HISS run on tetragonal W₂NbVO₁₀ [P4mm, tetragonal], neutral O vacancy (Vac_O) (next to 1 Nb and 1 W), 28-site supercell (remark: doubtful) finished: calculated widest gap near the Fermi level = 1.165 eV
DFT (PBEsol) run on trigonal PtPd₃Co₈Ni₄ [P3m1, trigonal] finished: formation energy = 0.06 eV/atom
HSE06 hybrid DFT run on tetragonal ZnAu₂Ca₂ [P4/mbm, tetragonal], (100) slab, 7.3 Å thick film (remark: doubtful: it includes the strain energy of another functional's geometry) finished: surface energy = 0.73 J/m2
HSE06 hybrid DFT run on Ag3Br2Cl2 [P-1], (110) surface, 9.2 Å film finished: calculated band gap = 0.00 eV